Computed values

## orthorhombic BaOSeZn (Cmcm, orthorhombic)
HSE06 hybrid DFT results
calculated band gap: 2.96 eV

## KTlSiSe3 (C2/m)
HSE06 hybrid DFT results
calculated band gap: 2.41 eV

## orthorhombic HgMgSe2 (Pmn21, orthorhombic)
r2SCAN meta-GGA results
calculated band gap: 0.87 eV

## monoclinic CaGe2O6Ti (P21/c, monoclinic)
DD-r2SCANH with spin-orbit coupling results
calculated band gap: 4.22 eV

## rhombohedral rubidium calcium chloride (R-3c, rhombohedral)
HSE06 hybrid DFT results
calculated band gap: 6.70 eV

## Li5Fe5Cr2O12 (C2)
r2SCAN+U results
calculated band gap: 1.13 eV

## rhombohedral Ca3In4La (R-3m, rhombohedral)
r2SCAN+rVV10 results
calculated band gap: 0.00 eV

## α-silver antimony sulfide (C2/c, monoclinic)
DD-RSH-CAM with spin-orbit coupling results
calculated band gap: 2.08 eV
measured: band gap = 1.7 eV (miargyrite)

## rhombohedral CdF6Ir (R-3, rhombohedral)
HSE06 hybrid DFT results
calculated band gap: 2.08 eV

## rhombohedral AlAsSeZn (R3m, rhombohedral)
HSE06 hybrid DFT results
calculated band gap: 2.42 eV

## monoclinic Na2O7Sb4 (C2/c, monoclinic)
r2SCANh results
calculated band gap: 3.99 eV

## orthorhombic nickel orthosilicate (Pnma, orthorhombic)
r2SCAN+U results
calculated band gap: 3.88 eV

## C5A3 (pentacalcium trialuminate)
r2SCAN0 results
calculated band gap: 7.19 eV

## orthorhombic Ge2O5Sr (Cmce, orthorhombic)
DD-r2SCANH with spin-orbit coupling results
calculated band gap: 5.57 eV

## orthorhombic GeLi2Te3 (Cmc21, orthorhombic)
HSE06 hybrid DFT results
calculated band gap: 1.48 eV

## monoclinic AgAlSTe (Cc, monoclinic)
HSE06 hybrid DFT results
calculated band gap: 2.40 eV